crystal	case	functional	remark	result
amorphous oxide with a metal composition of In:Ga:Zn = 1:4:1	O vacancy (charge +1; the missing O was bonded to 1 Ga and 2 Zn; nearest metals Ga at 1.8 Å, Zn at 2.0 Å, Zn at 2.3 Å, Ga at 3.2 Å and Ga at 3.5 Å)	HSE	not checked against measurements; a learned potential made the glass	energy relative to the average of the states with one more and one fewer electron (positive means this form is never stable) 0.73 eV
amorphous Ta2O5 with 4.7 OH per nm²	reaction C4H12NSi* + H2 → C4H13NSi + H* at a full inhibitor layer of bis(dimethylamino)dimethylsilane (bound by SiMe2(NMe2)2 + H* → SiC4H12N* + C2H7N; 3.1 per nm²), 1.27 nm² cell	ωB97M-V//r2SCAN+rVV10	r2SCAN+rVV10 missed its lab check on layers' densities and losses; from a constrained structure, not a true saddle; one patch of a glass that a learned potential made; the slab has a lower form	activation energy Ea referenced to the adsorbed state 2.60 eV; transition-state level, with the zero of energy at the separated reactants 2.56 eV